DFT results

When Ca4TiN4 (P-1) (start: r²SCAN) is calculated with GW (G0W0 from r²SCAN), the theoretical band gap is 2.62 eV.